Simulation summary

compound  symmetry  system  theory  remark  specific surface energy [J/m2]
Nb4Pt4In3Ga  Pmm2  (010) surface plane  r²SCAN+rVV10  -  1.56
Rh2Pd6ZnIn7  Fd-3m  (110) surface plane  r²SCAN+rVV10  -  1.29
La2RhTaO7  Imma  (011) surface plane  DFT (r2SCAN)  -  1.27
LiPr2SbO6  P21/c  (10-1) surface plane  DFT (r2SCAN)  -  1.15
half-Heusler ZrIrAs  F-43m  (111) surface plane  DFT (r2SCAN)  may be polar  1.79
beta-Al2TiO5  Cmcm  (011) surface plane  DFT (r2SCAN)  -  0.98
ordered Ta0.75Nb0.25Re  I4/mmm  (314) surface plane  DFT (r2SCAN)  -  3.60
MoO3  P21/c  (001) surface plane  r²SCAN+U+rVV10  -  0.43